Calculated properties

NaBiSeTe (space group R3m, no. 160), neutral sodium vacancy (VNa), 28-atom supercell / DFT (PBE) / average outward breathing displacement of the defect's nearest neighbours: 0.040 Å / displacement d_max of the most displaced host atom: 0.089 Å